| compound | symmetry | case | method | result | experiment |
|---|---|---|---|---|---|
| Mo3W2Ta | Pm | +0.75% strain applied along the [100] axis | DFT-PBE | density of states within about 0.2 eV of the Fermi level 0.447 states/eV per atom | - |
| face-centered cubic gold | - | external pressure of 4 GPa | PW91 | density of states within about 0.2 eV of the Fermi level 0.276 states/eV per atom; mean Fermi velocity 13.63 10⁵ m/s; Drude plasma energy (mean over directions) 9.091 eV; resistivity times mean free path, ρλ (mean over directions) 8.223 10⁻¹⁶ Ω m² | Au (Fm-3m) at ambient pressure: plasma energy 8.7 eV |
| RuNbB | P-62m | - | DFT-PBE | density of states within about 0.2 eV of the Fermi level 0.647 states/eV per atom | - |
| tetrataenite (FeNi) | - | +1.5% [100] uniaxial strain, lateral dimensions fixed | DFT (LDA) | density of states within about 0.2 eV of the Fermi level 0.719 states/eV per atom; mean Fermi velocity 4.086 10⁵ m/s; spin polarisation near the Fermi level -11.48 %; largest spin moment on one atom 2.380 μB; energy relative to the unstrained cell 2.870 meV/atom; uniaxial stress, positive in tension 6.069 GPa | unstrained Fe0.5Ni0.5 (alloy, Fm-3m): ordered moment 2.54 μB (single crystal, for Fe, 300 K, disordered, neutron scattering) |
| NbSi3C2Ge2 | P3m1 | - | DFT (LDA) | density of states within about 0.2 eV of the Fermi level 0.378 states/eV per atom | - |
| CrB-type strontium monosilicide | - | - | DFT-PBE | density of states within about 0.2 eV of the Fermi level 0.379 states/eV per atom; mean Fermi velocity 3.842 10⁵ m/s | - |
| ZrN | P63/mmc | -0.5% uniaxial strain along [0001] | DFT-r2SCAN | density of states within about 0.2 eV of the Fermi level 0.310 states/eV per atom; mean Fermi velocity 4.820 10⁵ m/s; energy relative to the unstrained cell 0.472 meV/atom; uniaxial stress, positive in tension -2.439 GPa | - |
| RhGe | Pm-3m | - | DFT-PBEsol | density of states within about 0.2 eV of the Fermi level 1.183 states/eV per atom; mean Fermi velocity 3.502 10⁵ m/s | - |